Calculated properties

Ta$_{3}$TiRu$_{4}$Ni$_{4}$Pt$_{4}$ [Immm, no. 71]; vdW-DF2 (remark: doubtful: it includes the strain energy of another functional's geometry); energy of mixing from TaRuNiPt and TiRuNiPt in the Pmmm structure -3.051 meV/atom